DFT results

r2SCAN+rVV10 run on CdI2-type HfS2, Hf-site Sr finished: shortest Sr–S separation, defect charge +2 = 2.97 angstrom, off-centre displacement of the Sr atom at charge +2 = 2.13 angstrom, shortest Sr–S separation, defect charge 0 = 2.75 angstrom, off-centre displacement of the Sr atom at charge 0 = 1.39 angstrom, shortest Sr–S separation, defect charge -2 = 2.78 angstrom, off-centre displacement of the Sr atom at charge -2 = 0.05 angstrom